Computed values

When AlIn2Ga2P3As2 [Cm] is calculated with GGA-PBE, the average distance from In to its 4 nearest neighbors is 2.594 Å and the average distance from Al to its 4 nearest neighbors is 2.455 Å.
We ran GGA-PBE on In2GaAlN4 [Pm] and found that its average distance from In to its 4 nearest neighbors is 2.161 Å.
We ran GGA-PBEsol on InGaAl10N6P6 [P1] and found that its average distance from In to its 4 nearest neighbors is 2.314 Å.
When orthorhombic In2GaAlP4 [No. 38] is calculated with GGA-PBE, the average distance from In to its 4 nearest neighbors is 2.556 Å.